DFT results

Calculations on a slab cut parallel to the (101) plane of Th2Ge (~12 Å thick, outermost Ge replaced by Zn) with PBEsol yield an average nearest-neighbor distance ⟨dNN⟩ of 3.031 Å, a thickness excluding van der Waals radii of 9.657 Å and a dNN between a substituted site and the rest of the film of 3.003 Å.
Calculations on the In(10-11) surface (P63/m) (8.2 Å thin film) with PBEsol yield a specific surface energy of 0.37 J/m². Experiment gives In (I4/mmm) a mean surface energy of 0.674 J/m² (high temperature, near melting point).